{"formula": "bare TiN(100)", "case": "surface Ti atom (bonded to 5 N, and to C of the adsorbate; 0.2 Å above the adsorbate-free surface's top heavy atom) beside intact adsorbed tricarbonyl(1,3-cyclohexadiene)ruthenium, coverage 0.86 per nm²", "xc": "r2SCAN+rVV10", "shortest bond length Ti-N [Å]": 2.14, "longest bond length Ti-N [Å]": 2.27, "bond length Ti-C (to the adsorbate) [Å]": 2.15}
{"formula": "O3 adsorbed on bare cubic TaN(100), distorted", "case": "coverage 0.65 per nm², intact", "xc": "rev-vdW-DF2", "remark": "the same calculation in r2SCAN+rVV10 missed its lab check; the thin slab distorts; the surface is metastable, as it has a lower form; at best metastable, as a reacted form is lower in r2SCAN+rVV10", "adsorption energy (negative if bound) [eV]": -5.46}
{"formula": "an extra Al atom in amorphous La2Si2O7", "case": "charge +2, Fermi level at mid-gap, mean over cells' lowest sites", "xc": "r²SCAN", "remark": "not checked against measurements; a learned potential made the glass; charge or spin leaves the guest in some cells", "solution energy (against bulk Al) [eV]": -1.58, "solution energy (against a free Al atom) [eV]": -5.17}
{"formula": "the CsCl-type NiAl(110) / about 10 Å of melt-quenched W2C / CsCl-type NiAl(110) junction", "case": "mean of 3 small samples, listed from the bottom up, close-packed rows parallel", "xc": "r²SCAN", "remark": "this method missed its lab check; a learned potential made the glass; the film is partly ordered", "rigid work of separation (at the weakest rigid cut) [J/m²]": 3.50, "relaxed work of separation (at the weakest rigid cut) [J/m²]": 3.24}